Ba2AgBr5 (C2/c) by PBEsol (remark: without LO-TO splitting) -> maximum zone-center phonon frequency (no LO-TO splitting) 133 cm-1
Pd5Rh (P4/mmm), under biaxial strain of -1% in the (100) plane by PBEsol -> volume 14.2 Å3/atom
ThLi2GeSe4 (P2/m) by HSE06 -> theoretical smallest direct gap 1.906 eV
NbSn2Te2 (I4/mmm) by optB88-vdW -> lowest zone-center optical phonon frequency (negative if imaginary) 51.38 cm-1